Calculated properties

We ran r²SCAN on HSE06 geometries on Rh on Ga's site in beta-Ga2O3 in C2/m (charge +2, spin 1, on the Ga site with 6 O at a mean 2.00 Å, about Cs symmetry) and found that its combined contribution of all gallium atoms to the net spin magnetisation is 0.00 electrons, its combined contribution of all oxygen atoms to the net spin magnetisation is 1.00 electrons and its combined contribution of all rhodium atoms to the net spin magnetisation is 0.99 electrons.